Calculated properties

1. defect complex of C_O and H near the interface of amorphous HfO2 on amorphous InGa3Zn2O8, d_int = 0.1 Å (in a-HfO2, from interface #1): DFT (r2SCAN) (remark: one site in one model; one charge is only metastable; the glass itself may hold the carrier; the passivant doesn't stay bonded at the defect; includes a wider rearrangement of the stack; its depth differs with its charge; the same calculation in HSE06 missed its lab check) (+7/+5) charge transition level above the VBM of amorphous InGa3Zn2O8 1.89 eV, (+4/+3) charge transition level above the VBM of amorphous InGa3Zn2O8 1.75 eV, (+3/+2) charge transition level above the VBM of amorphous InGa3Zn2O8 2.33 eV
2. a regular O atom (as a self-trapping site) near the interface of amorphous Al2O3 on amorphous InGa3Zn2O8, 3.8 Å into the amorphous Al2O3 from interface 2, at a site bonded to 2 Al: hybrid DFT (HSE06) (remark: one site in one model; the glass itself may hold the carrier; this method missed its lab check) (+1/0) charge transition level above the VBM of amorphous InGa3Zn2O8 0.95 eV, trap level (+1/0) below E_C of a-InGa3Zn2O8 1.91 eV, (+1/0) charge transition level above the VBM of amorphous Al2O3 0.64 eV, trap level (+1/0) below E_C of a-Al2O3 4.80 eV